Computed values

- thermal ALD of copper on the (111) surface of Cu from [Cu(N,N'-dimethylacetamidinate)]2 and then Zn(C$_{2}$H$_{5}$)$_{2}$, doses: 10 Pa for 2 s then 100 Pa for 10 s, with 5 s purges, Me-amd: N,N'-dimethylacetamidinate: a mean-field microkinetic model on r2SCAN+rVV10//rev-vdW-DF2 (worse than guessing on published processes) (remark: this model missed its lab check; the precursor already loosens a ligand as it lands; the model has no sink for the precursor's carbon, so any that stays limits growth; unlimited, CVD-like growth from an endless supply of gas, off the film's composition, with solid C favoured; the co-reactant alone keeps depositing its own metal; the outcome rests on a by-product's vapour pressure, which is very unsure) net growth per cycle of copper at a deposition temperature of 400 °C 240000 atoms/nm²